Task: estimate the PBEsol result for Ni8GeSi3 in Pm.
Answer: volume 10.8 Å³ per atom